Computed values

compound & case & functional & shortest bond from adsorbate N to surface Ir [Å] & shortest bond from adsorbate C to surface Ir [Å] & largest change in C-C bond length on adsorption [Å] & largest change in C-N bond length on adsorption [Å] & largest change in N-H bond length on adsorption [Å] \\
\hline
adsorbed aniline on the bare (111) surface of iridium & associative (non-dissociative) adsorption at 0.98 nm⁻² & r²SCAN+rVV10 & 2.20 & 2.15 & 0.104 & 0.064 & 0.010 \\